Calculated properties

| Compound | Case | Theory | Remark | Result |
|---|---|---|---|---|
| amorphous 2:1:2 indium-gallium-zinc oxide | O atom (neighbours Ga at 1.87 Å (which has 4 O), Ga at 1.88 Å (4 O), Zn at 2.16 Å (5 O); 1.51 Å from the defect) at an O vacancy (charge +2; the missing O was bonded to 2 In, 1 Ga and 1 Zn; nearest metals Zn at 1.9 Å, Ga at 2.0 Å, In at 2.4 Å, In at 2.6 Å and Ga at 3.3 Å) | LAK ΔSCF on r2SCAN geometries | not checked against measurements; a learned potential made the glass; without the cell's charged background, about 0.2 eV higher per unit of positive charge | O 1s binding energy relative to the average for oxygen in the defect-free film 0.74 eV |
| adsorbed O2 on Ru(10-11) | - | optB88-vdW//rev-vdW-DF2 | the same calculation in rev-vdW-DF2 missed its lab check on binding energies; some starts fell apart, so it may be short-lived | harmonic Gibbs free energy of adsorption at 10 Pa and 200 °C -1.29 eV; harmonic Gibbs free energy of adsorption at 10 Pa and 300 °C -1.05 eV; harmonic Gibbs free energy of adsorption at 10 Pa and 400 °C -0.81 eV |
| dimerized Ge(100)-(2×1) surface saturated with one H atom per dimer atom | SiH3Cl adsorbed, slab cell with a surface area of 1.28 nm² | r2SCAN+rVV10 | - | Δμz of the cell on adsorption, with z along the outward normal and positive meaning positive end outward -0.12 e Å; ΔZPE for adsorption 0.02 eV; adsorption entropy ΔS_ads at 250 °C and 1 bar, harmonic approximation -133 J/(mol K) |
| WCl6 adsorbed on bare W(110) | coverage 0.88 per nm², reacted: split into WCl4 (on W) and 2 × Cl (on W), 2 W-Cl bonds opened | r2SCAN+rVV10 | this method missed its lab check | reactive adsorption energy relative to the gas-phase molecule (negative = exothermic) -8.74 eV |